Calculated properties

At the RPBE//rev-vdW-DF2 level, decomposition of adsorbed CHC to adsorbed CH and adsorbed atomic carbon on Al-terminated Al3Ti(110) (remark: the saddle has no imaginary mode on a rigid slab) shows an ETS − EIS, with the adsorbed reactant as initial state of 0.90 eV.

According to r2SCAN+rVV10//rev-vdW-DF2, the surface reaction C2H6(ad) → 2 CH3(ad) on the Si-terminated (011) face of PtSi (lattice constants b < a < c) (remark: the same calculation in rev-vdW-DF2 missed its lab check) has an ETS − EIS, with the adsorbed reactant as initial state of 1.79 eV and a transition-state energy relative to the gas-phase reactant of 1.53 eV.